USOCl2 (R3m) / HISS+SOC (remark: doubtful: it includes the strain energy of another functional's geometry) / mixing energy relative to UO2Cl2 and US2Cl2 in the R-3m structure: 17.25 meV/atom